{"compound": "Zn₂Pb₂Bi₃As", "space_group": "C2", "method": "WC", "remark": "doubtful: it includes the strain energy of another functional's geometry", "E_f [eV per atom]": 0.1}
{"compound": "Sn2Pb3Si3", "space_group": "Amm2", "method": "GGA-PBEsol", "E_f [eV per atom]": 0.3}
{"compound": "Ta5TiN6", "space_group": "Imm2", "method": "r²SCAN", "E_f [eV per atom]": -1.4}
{"compound": "IrAuCu2", "space_group": "R3m", "method": "r²SCAN", "E_f [eV per atom]": 0.2}
{"compound": "InGa₃P₂As₂", "space_group": "Cm", "method": "r²SCAN", "E_f [eV per atom]": -0.5}
{"compound": "Nb2TaMo3", "space_group": "Cmm2", "method": "PET-OMAD-S (machine-learned potential)", "E_f [eV per atom]": 0.0}
{"compound": "Mo2ZnC", "space_group": "P-6m2", "method": "BLYP", "E_f [eV per atom]": 0.0}
{"compound": "PbGe2Si5", "space_group": "P3m1", "method": "MS1", "E_f [eV per atom]": 0.2}